{"compound": "Sr4Fe4O11", "space_group": "P4/mmm, no. 123", "method": "r²SCAN+U", "density [g/cm³]": 5.34}
{"compound": "Y2MnFe3S6", "space_group": "C2/m", "method": "r2SCAN", "density [g/cm³]": 4.56, "energy above competing phases [meV/atom]": 204, "cohesive energy [eV/atom]": 4.77}
{"compound": "LiGaGe", "space_group": "P63mc, no. 186", "method": "PBE", "density [g/cm³]": 4.67, "energy above competing phases [meV/atom]": 9, "cohesive energy [eV/atom]": 2.93, "states at Fermi level [per eV per atom]": 0.08, "lab value": "density 4.84 g/cm³ (hexagonal, from lattice constants)"}
{"compound": "Cs9Mn5F24", "space_group": "I4/mmm, no. 139", "method": "r²SCAN+U", "density [g/cm³]": 4.29, "energy above competing phases [meV/atom]": 31}
{"compound": "Y2Pt2Cu15", "space_group": "C2/m, no. 12", "method": "r2SCAN", "density [g/cm³]": 9.63, "energy above competing phases [meV/atom]": 33, "cohesive energy [eV/atom]": 4.36, "states at Fermi level [per eV per atom]": 0.34}
{"compound": "NaZrS2", "space_group": "P63/mmc, no. 194", "method": "r2SCAN", "density [g/cm³]": 3.70, "energy above competing phases [meV/atom]": 28, "cohesive energy [eV/atom]": 4.89, "states at Fermi level [per eV per atom]": 0.38}
{"compound": "BaYCuTe3", "space_group": "Cmcm, no. 63", "method": "r²SCAN+rVV10", "density [g/cm³]": 6.03, "energy above competing phases [meV/atom]": -34, "cohesive energy [eV/atom]": 4.52}
{"compound": "Mg3BN3", "space_group": "P63/mmc, no. 194", "method": "r2SCAN", "density [g/cm³]": 2.41, "energy above competing phases [meV/atom]": 16, "cohesive energy [eV/atom]": 4.71, "lab value": "density 2.39 g/cm³ (hexagonal, Mg3BN3(I), low-pressure phase)"}
{"compound": "Li5Fe2Al3O10", "space_group": "C2/m, no. 12", "method": "r²SCAN+U", "density [g/cm³]": 3.80, "energy above competing phases [meV/atom]": 27}
{"compound": "LiCr5S8", "space_group": "C2/m", "method": "r2SCAN", "density [g/cm³]": 3.71, "energy above competing phases [meV/atom]": 24, "cohesive energy [eV/atom]": 4.14}
{"compound": "SmRh2In", "space_group": "Fm-3m, no. 225", "method": "PBE", "density [g/cm³]": 10.29, "energy above competing phases [meV/atom]": -15, "states at Fermi level [per eV per atom]": 0.37}
{"compound": "Lu3YAl4O12", "space_group": "Pm, no. 6", "method": "r2SCAN", "density [g/cm³]": 7.60, "energy above competing phases [meV/atom]": 9, "cohesive energy [eV/atom]": 6.89}
{"compound": "FeVO(PO4)", "space_group": "P-1, no. 2", "method": "r²SCAN+U", "density [g/cm³]": 3.99}
{"compound": "CsSnSb", "space_group": "Imm2, no. 44", "method": "r²SCAN+rVV10", "density [g/cm³]": 5.11, "energy above competing phases [meV/atom]": 30, "cohesive energy [eV/atom]": 2.77}
{"compound": "MnCo2B", "space_group": "Pnma, no. 62", "method": "PBE", "density [g/cm³]": 7.82, "energy above competing phases [meV/atom]": 12, "cohesive energy [eV/atom]": 5.29, "states at Fermi level [per eV per atom]": 0.76}
{"compound": "CrOF2", "space_group": "P3112, no. 151", "method": "PBE", "density [g/cm³]": 3.91, "energy above competing phases [meV/atom]": 89, "cohesive energy [eV/atom]": 4.62}
{"compound": "LiTiMnH6", "space_group": "F-43m, no. 216", "method": "r2SCAN", "density [g/cm³]": 3.43, "energy above competing phases [meV/atom]": -9, "cohesive energy [eV/atom]": 2.93}
{"compound": "CaAl2O(BO3)2", "space_group": "P-6, no. 174", "method": "r2SCAN", "density [g/cm³]": 2.41, "energy above competing phases [meV/atom]": 29, "cohesive energy [eV/atom]": 6.50}
{"compound": "HfCuSiSb", "space_group": "P4/nmm, no. 129", "method": "r2SCAN", "density [g/cm³]": 9.01, "cohesive energy [eV/atom]": 4.70, "states at Fermi level [per eV per atom]": 0.21}
{"compound": "Na2AuP", "space_group": "Cmcm, no. 63", "method": "r2SCAN", "density [g/cm³]": 5.33, "energy above competing phases [meV/atom]": -92, "cohesive energy [eV/atom]": 2.81}
{"compound": "La2NiZn5", "space_group": "Amm2, no. 38", "method": "PBE", "density [g/cm³]": 7.03, "cohesive energy [eV/atom]": 2.69, "states at Fermi level [per eV per atom]": 0.56}
{"compound": "VO2F", "space_group": "Pmmn", "method": "r²SCAN+rVV10", "density [g/cm³]": 3.29, "energy above competing phases [meV/atom]": 77, "cohesive energy [eV/atom]": 5.47}
{"compound": "Cu5Ni2O8", "space_group": "Immm, no. 71", "method": "r2SCAN", "density [g/cm³]": 5.28, "energy above competing phases [meV/atom]": 102, "cohesive energy [eV/atom]": 4.20, "states at Fermi level [per eV per atom]": 0.27}
{"compound": "NbRh3", "space_group": "Pm-3m", "method": "r2SCAN", "density [g/cm³]": 11.53, "cohesive energy [eV/atom]": 6.24, "states at Fermi level [per eV per atom]": 0.501}